Computed values

orthorhombic CuGa5Ti2O12 (Pbam, orthorhombic) by r2SCAN with independent particles and HSE06's gap, where absorption reaches 1 per μm (remark: by direct transitions alone, 0.78 eV above the indirect gap) → photon energy at which the absorption coefficient reaches 1 μm⁻¹ 2.92 eV
rhombohedral Na4BaAs2 (R-3m, rhombohedral) by r2SCAN+rVV10 with independent particles and r2SCAN+rVV10's gap, where absorption reaches 1 per μm (remark: by direct transitions alone, 0.06 eV above the indirect gap) → photon energy at which the absorption coefficient reaches 1 μm⁻¹ 1.20 eV
K2Na2BeP2 (R-3m) by an independent-particle absorption spectrum (r2SCAN+rVV10, shifted to HSE06's gap) → photon energy at which the absorption coefficient reaches 1 μm⁻¹ 2.26 eV, IPA optical dielectric constant 4.84, polarization anisotropy of the absorption onset 0.64 eV, theoretical absorption onset relative to the band gap 0.62 eV
tetragonal Sn4O(PO4)2 (I-4, tetragonal) by r2SCAN with independent particles and HSE06's gap, where absorption reaches 1 per μm (remark: by direct transitions alone, 0.18 eV above the indirect gap) → photon energy at which the absorption coefficient reaches 1 μm⁻¹ 3.58 eV
orthorhombic Sr7Ge2Te2S7 (Pmn2_1, orthorhombic) by an independent-particle absorption spectrum (r2SCAN, shifted to HSE06's gap) (remark: by direct transitions alone, 0.12 eV above the indirect gap) → photon energy at which the absorption coefficient reaches 1 μm⁻¹ 1.22 eV
cubic Zn2Mo3O8 (P2_13, cubic) by r2SCAN with independent particles and HSE06's gap, where absorption reaches 1 per μm (remark: by direct transitions alone, 0.06 eV above the indirect gap) → photon energy at which the absorption coefficient reaches 1 μm⁻¹ 2.30 eV
hexagonal LaTeF (P6_3/mmc, hexagonal) by r2SCAN+rVV10 with independent particles and HSE06's gap, where absorption reaches 1 per μm → photon energy at which the absorption coefficient reaches 1 μm⁻¹ 1.70 eV
beta-boron trioxide (Cmc2_1, orthorhombic), gap: HSE06, wavelength: 589, thickness: 500 by r2SCAN with independent particles and HSE06's gap, where absorption reaches 1 per μm (remark: by direct transitions alone, 0.29 eV above the indirect gap) → photon energy at which the absorption coefficient reaches 1 μm⁻¹ 10.92 eV
orthorhombic NaTiON (Pmmn, orthorhombic), gap: HSE06, wavelength: 589, thickness: 500 by r2SCAN with independent particles and HSE06's gap, where absorption reaches 1 per μm → photon energy at which the absorption coefficient reaches 1 μm⁻¹ 1.49 eV
Cs4BeSb2 (R-3m) by r2SCAN+rVV10 with independent particles and r2SCAN+rVV10's gap, where absorption reaches 1 per μm (remark: by direct transitions alone, 0.38 eV above the indirect gap) → photon energy at which the absorption coefficient reaches 1 μm⁻¹ 1.79 eV
triclinic ZnP5S3 (P-1, triclinic), gap: HSE06, wavelength: 589, thickness: 500 by r2SCAN+rVV10 with independent particles and HSE06's gap, where absorption reaches 1 per μm (remark: by direct transitions alone, 0.04 eV above the indirect gap) → photon energy at which the absorption coefficient reaches 1 μm⁻¹ 1.51 eV
orthorhombic Li2GeSeS2 (Cmc2_1, orthorhombic) by r2SCAN+rVV10 with independent particles and HSE06's gap, where absorption reaches 1 per μm (remark: by direct transitions alone, 0.47 eV above the indirect gap) → photon energy at which the absorption coefficient reaches 1 μm⁻¹ 3.69 eV
PbCl2-type tin(II) chloride by r2SCAN+rVV10 with independent particles and HSE06's gap, where absorption reaches 1 per μm (remark: by direct transitions alone, 0.26 eV above the indirect gap) → photon energy at which the absorption coefficient reaches 1 μm⁻¹ 4.16 eV
monoclinic KSbS2 (C2/c, monoclinic) by r2SCAN with independent particles and HSE06's gap, where absorption reaches 1 per μm (remark: by direct transitions alone, 0.19 eV above the indirect gap) → photon energy at which the absorption coefficient reaches 1 μm⁻¹ 2.49 eV
trigonal CsNi2Te3 (P-3m1, trigonal) by r2SCAN+rVV10 with independent particles and r2SCAN+rVV10's gap, where absorption reaches 1 per μm (remark: by direct transitions alone, 0.20 eV above the indirect gap) → photon energy at which the absorption coefficient reaches 1 μm⁻¹ 0.50 eV
beta-lithium orthotantalate by r2SCAN+rVV10 with independent particles and HSE06's gap, where absorption reaches 1 per μm (remark: by direct transitions alone, 0.18 eV above the indirect gap) → photon energy at which the absorption coefficient reaches 1 μm⁻¹ 6.40 eV
orthorhombic NaLuCdTe3 (Cmcm, orthorhombic) by r2SCAN+rVV10 with independent particles and r2SCAN+rVV10's gap, where absorption reaches 1 per μm (remark: by direct transitions alone, 0.14 eV above the indirect gap) → photon energy at which the absorption coefficient reaches 1 μm⁻¹ 1.93 eV
tetragonal RbTaO2Cl2 (P4/mmm, tetragonal), gap: HSE06, wavelength: 589, thickness: 500 by r2SCAN+rVV10 with independent particles and HSE06's gap, where absorption reaches 1 per μm (remark: by direct transitions alone, 1.10 eV above the indirect gap) → photon energy at which the absorption coefficient reaches 1 μm⁻¹ 4.52 eV
orthorhombic Si4OCl4 (Amm2, orthorhombic) by an independent-particle absorption spectrum (r2SCAN+D4, shifted to HSE06's gap) (remark: by direct transitions alone, 0.44 eV above the indirect gap) → photon energy at which the absorption coefficient reaches 1 μm⁻¹ 2.42 eV
CdZrN2 (P3m1) by r2SCAN+D4 with independent particles and r2SCAN+D4's gap, where absorption reaches 1 per μm → photon energy at which the absorption coefficient reaches 1 μm⁻¹ 1.84 eV
rhombohedral Ge2TeSe (R3m, rhombohedral) by an independent-particle absorption spectrum (r2SCAN, shifted to HSE06's gap) (remark: by direct transitions alone, 0.08 eV above the indirect gap) → photon energy at which the absorption coefficient reaches 1 μm⁻¹ 0.93 eV
trigonal CaAs2O6 (P-31m, trigonal) by r2SCAN with independent particles and G0W0's gap, where absorption reaches 1 per μm (remark: by direct transitions alone, 0.32 eV above the indirect gap) → photon energy at which the absorption coefficient reaches 1 μm⁻¹ 6.99 eV
TeSe (P1) by r2SCAN with independent particles and G0W0's gap, where absorption reaches 1 per μm (remark: by direct transitions alone, 0.09 eV above the indirect gap) → photon energy at which the absorption coefficient reaches 1 μm⁻¹ 1.12 eV
tetragonal SrAuTeF (P4/nmm, tetragonal) by r2SCAN+rVV10 with independent particles and HSE06's gap, where absorption reaches 1 per μm → photon energy at which the absorption coefficient reaches 1 μm⁻¹ 1.56 eV